Simulation summary

HSE06 on r²SCAN geometries predicts that an O atom (bonded to 2 Ga and 1 Zn; 2.71 Å from the defect) at interstitial H (charge +1; as a hydroxyl; nearest metals Zn at 2.3 Å, Zn at 2.6 Å, Zn at 2.6 Å, Zn at 2.7 Å and Ga at 2.8 Å) in a-InGaZnO4 (remark: such values missed their lab check; a learned potential made the glass) has a C_Q (e²qQ/h) of ¹⁷O of 5.43 MHz.